Calculated properties

ZnP2O6 (Cc) by r2SCAN => bulk modulus 35 GPa
triclinic Sr₂V₂O₇ by r2SCAN shifted to the HSE06 gap => n(589 nm) at 38° from c 1.95, principal refractive index at 589 nm (45° from a) 1.98, principal refractive index at 589 nm (51° from a) 2.01
gamma-Fe₂WO₆ by r2SCAN+U => net spin moment 0.0 Bohr magnetons per atom
Fe₂Pt₉Ag (P4/mmm, no. 123) by r2SCAN => enthalpy of formation -0.2 eV per atom
YScNiZn (F-43m, no. 216) by r2SCAN => density of states at the Fermi level 0.59 per eV per atom
Y₃GeS₂ (Immm, no. 71) by r2SCAN => S quadrupolar coupling constant CQ (absolute value) 1.13 MHz, highest-frequency S NQR line 0.566 MHz
Ce₂Ni₅B₄ (C2/m, no. 12) by r2SCAN => plasma frequency 1.52 eV, root-mean-square Fermi velocity 1.22 ×10⁵ m/s, interconnect figure of merit ρλ 28.7 ×10⁻¹⁶ Ω m², smallest intraband plasma frequency 1.40 eV, largest principal plasma frequency 1.60 eV, ρλ product along the best axis 25.3 ×10⁻¹⁶ Ω m²
La8CoIrAu2 (P2/m) by r2SCAN => resistivity–mean free path product along the worst axis 27.1 ×10⁻¹⁶ Ω m²